DFT-PBEsol run on Hg2SnGeAs4 [I-42m] finished: V/N = 26.7 Å³ per atom
mBEEF run on K2SiH6 [Fm-3m] finished: V/N = 13.9 Å³ per atom